{"formula": "α-silicon nitride", "case": "Si-site Zn, Wyckoff position 6c, coordinated by 4 N at an average distance of 1.73 Å", "xc": "DFT (r2SCAN)", "remark": "this charge state isn't settled", "distance from the Zn atom to its nearest neighbour, N (charge -4) [Å]": 1.92, "displacement of the Zn atom from the lattice site (charge -4) [Å]": 0.05}
{"formula": "GaN (gallium nitride)", "case": "Mg-F pair (Mg_Ga–F_i), minimum-energy configuration at every charge state", "xc": "hybrid DFT (HSE06)", "remark": "not checked against measurements", "transition level above valence band (0/-1) [eV]": 1.28, "pressure coefficient of the transition level's height above the valence band (0/-1) [meV/GPa]": -1, "pressure coefficient of the transition level's depth below the conduction band (0/-1) [meV/GPa]": 39}
{"formula": "Ce-doped β-Ga2O3 (C2/m, 8.33% of Ga sites substituted, 3.2×10²¹ cm⁻³)", "case": "ordered neutral dopants, site CN = 6 (O neighbors), undoped-host lattice (r2SCAN), w/o SOC", "xc": "TASK on r2SCAN geometries", "remark": "not checked against measurements; dopant states pin the Fermi level, so the carrier count is an estimate", "Fermi level above the conduction band edge (undoped host with as many electrons in rigid bands) [eV]": 0.450, "density of states at the Fermi level (undoped host with as many electrons in rigid bands) [per eV per cm³]": 9.3e+20}
{"formula": "AlPd", "sg": "P2_13, No. 198", "case": "O substituting for Pd in an off-center position", "xc": "LAK + defect scattering theory", "remark": "not checked against measurements", "residual resistivity in the dilute limit [μΩ cm per at.%]": 49.4}